formula; space group; case; theory; result
AuIr2Ti2; P4/mbm; Ir-193 Mossbauer data; r²SCAN; "iridium quadrupole splitting Δ -0.52 mm/s; electric field gradient (EFG) V_zz at iridium nuclei -3.19 ×10²¹ V/m²; η_Q(Ir) 0.56"
Au2Ba5O2; C2/m; Au-197 Mossbauer data; r2SCAN+rVV10; "gold quadrupole splitting Δ 1.53 mm/s; electric field gradient (EFG) V_zz at gold nuclei 13.2 ×10²¹ V/m²; η_Q(Au) 0.77"
AlHfIr2; P4/mmm; Ir-193 Mossbauer data; r²SCAN; "iridium quadrupole splitting Δ -0.65 mm/s; electric field gradient (EFG) V_zz at iridium nuclei -4.23 ×10²¹ V/m²; η_Q(Ir) 0.00"
La2RhAu; R-3m; 197Au Mössbauer spectrum; r²SCAN; "gold quadrupole splitting Δ 0.09 mm/s; electric field gradient (EFG) V_zz at gold nuclei 0.89 ×10²¹ V/m²; η_Q(Au) 0.00"
Sc2PtAu; P4/mmm; 197Au Mössbauer spectrum; r²SCAN; "gold quadrupole splitting Δ 0.04 mm/s; electric field gradient (EFG) V_zz at gold nuclei 0.36 ×10²¹ V/m²; η_Q(Au) 0.00"
InIr2Sc3; P4/mmm; Ir-193 Mossbauer data; r²SCAN; "iridium quadrupole splitting Δ 1.71 mm/s; electric field gradient (EFG) V_zz at iridium nuclei 11.1 ×10²¹ V/m²; η_Q(Ir) 0.00"
AuSc3Zn2; P4/mmm; Au-197 Mossbauer data; r²SCAN; "gold quadrupole splitting Δ -1.03 mm/s; electric field gradient (EFG) V_zz at gold nuclei -9.74 ×10²¹ V/m²; η_Q(Au) 0.00"
AgF6IrZn; P-31c; Ir-193 Mossbauer data; r²SCAN; "iridium quadrupole splitting Δ -0.65 mm/s; electric field gradient (EFG) V_zz at iridium nuclei -4.20 ×10²¹ V/m²; η_Q(Ir) 0.00"
AlCuGaIr; Cmme; Ir-193 Mossbauer data; r²SCAN; "iridium quadrupole splitting Δ -0.38 mm/s; electric field gradient (EFG) V_zz at iridium nuclei -2.48 ×10²¹ V/m²; η_Q(Ir) 0.16"
IrRh3Si4Y2; P-4m2; Ir-193 Mossbauer data; r²SCAN; "iridium quadrupole splitting Δ 1.41 mm/s; electric field gradient (EFG) V_zz at iridium nuclei 9.12 ×10²¹ V/m²; η_Q(Ir) 0.00"
buckhornite (AuBiPb2S3Te2); -; Au-197 Mossbauer data; r2SCAN+rVV10; "gold quadrupole splitting Δ 3.20 mm/s; electric field gradient (EFG) V_zz at gold nuclei 29.5 ×10²¹ V/m²; η_Q(Au) 0.37"
AuGe3Ir4La2; P-4m2; Au-197 Mossbauer data; r²SCAN; "gold quadrupole splitting Δ -0.32 mm/s; electric field gradient (EFG) V_zz at gold nuclei -3.03 ×10²¹ V/m²; η_Q(Au) 0.00"
AlAuSrZn2; I4mm; Au-197 Mossbauer data; r²SCAN; "gold quadrupole splitting Δ -0.69 mm/s; electric field gradient (EFG) V_zz at gold nuclei -6.51 ×10²¹ V/m²; η_Q(Au) 0.00"
La2RhAgAu; P21/m; 197Au Mössbauer spectrum; r²SCAN; "gold quadrupole splitting Δ -2.43 mm/s; electric field gradient (EFG) V_zz at gold nuclei -21.5 ×10²¹ V/m²; η_Q(Au) 0.63"
AuRbSSe2; C2/c; Au-197 Mossbauer data; r2SCAN+rVV10; "gold quadrupole splitting Δ -5.20 mm/s; electric field gradient (EFG) V_zz at gold nuclei -49.0 ×10²¹ V/m²; η_Q(Au) 0.04"
AuBi5Sr8; I-4; Au-197 Mossbauer data; r2SCAN+rVV10; "gold quadrupole splitting Δ -0.41 mm/s; electric field gradient (EFG) V_zz at gold nuclei -3.82 ×10²¹ V/m²; η_Q(Au) 0.00"
AlAu2Ti5; I4/mmm; Au-197 Mossbauer data; r²SCAN; "gold quadrupole splitting Δ -2.08 mm/s; electric field gradient (EFG) V_zz at gold nuclei -19.6 ×10²¹ V/m²; η_Q(Au) 0.00"
AlAuNbZn; Pmmm; Au-197 Mossbauer data; r²SCAN; "gold quadrupole splitting Δ 3.15 mm/s; electric field gradient (EFG) V_zz at gold nuclei 29.6 ×10²¹ V/m²; η_Q(Au) 0.13"
As2Au2La; I4/mmm; Au-197 Mossbauer data; r²SCAN; "gold quadrupole splitting Δ 0.49 mm/s; electric field gradient (EFG) V_zz at gold nuclei 4.59 ×10²¹ V/m²; η_Q(Au) 0.00"
Ir2NiSc4; R-3m; Ir-193 Mossbauer data; r²SCAN; "iridium quadrupole splitting Δ -0.19 mm/s; electric field gradient (EFG) V_zz at iridium nuclei -1.20 ×10²¹ V/m²; η_Q(Ir) 0.00"
As2Au2BaSr; P-3m1; Au-197 Mossbauer data; r2SCAN+rVV10; "gold quadrupole splitting Δ 4.97 mm/s; electric field gradient (EFG) V_zz at gold nuclei 46.9 ×10²¹ V/m²; η_Q(Au) 0.00"
Au2Cu; I4/mmm; Au-197 Mossbauer data; r²SCAN; "gold quadrupole splitting Δ 0.45 mm/s; electric field gradient (EFG) V_zz at gold nuclei 4.22 ×10²¹ V/m²; η_Q(Au) 0.00"
Au2InLu2; P4/mbm; Au-197 Mossbauer data; r²SCAN; "gold quadrupole splitting Δ 2.02 mm/s; electric field gradient (EFG) V_zz at gold nuclei 16.6 ×10²¹ V/m²; η_Q(Au) 0.98"
Nb2Co3Ir; P63/mmc; 193Ir Mössbauer spectrum; r²SCAN; "iridium quadrupole splitting Δ -0.79 mm/s; electric field gradient (EFG) V_zz at iridium nuclei -5.09 ×10²¹ V/m²; η_Q(Ir) 0.22"
Ag12AlAu6; R-3; Au-197 Mossbauer data; r²SCAN; "gold quadrupole splitting Δ 1.27 mm/s; electric field gradient (EFG) V_zz at gold nuclei 11.2 ×10²¹ V/m²; η_Q(Au) 0.63"
Ba2AuBi5; I4mm; 197Au Mössbauer spectrum; r2SCAN+rVV10; "gold quadrupole splitting Δ 1.95 mm/s; electric field gradient (EFG) V_zz at gold nuclei 18.3 ×10²¹ V/m²; η_Q(Au) 0.00"
K4IrO6; R-3c; 193Ir Mössbauer spectrum; r²SCAN; "iridium quadrupole splitting Δ 3.41 mm/s; electric field gradient (EFG) V_zz at iridium nuclei 22.1 ×10²¹ V/m²; η_Q(Ir) 0.08"
AuSnTi2; P4/mmm; Au-197 Mossbauer data; r²SCAN; "gold quadrupole splitting Δ -3.04 mm/s; electric field gradient (EFG) V_zz at gold nuclei -28.7 ×10²¹ V/m²; η_Q(Au) 0.00"
Au2BiGe; Pmmn; Au-197 Mossbauer data; r²SCAN; "gold quadrupole splitting Δ -1.51 mm/s; electric field gradient (EFG) V_zz at gold nuclei -13.9 ×10²¹ V/m²; η_Q(Au) 0.38"
GeInIrO6; P-31c; Ir-193 Mossbauer data; r²SCAN; "iridium quadrupole splitting Δ 1.26 mm/s; electric field gradient (EFG) V_zz at iridium nuclei 8.17 ×10²¹ V/m²; η_Q(Ir) 0.00"
AuCaIn3; I4mm; Au-197 Mossbauer data; r²SCAN; "gold quadrupole splitting Δ -1.64 mm/s; electric field gradient (EFG) V_zz at gold nuclei -15.4 ×10²¹ V/m²; η_Q(Au) 0.00"
In2IrY8; C2/m; Ir-193 Mossbauer data; r²SCAN; "iridium quadrupole splitting Δ -1.93 mm/s; electric field gradient (EFG) V_zz at iridium nuclei -12.2 ×10²¹ V/m²; η_Q(Ir) 0.36"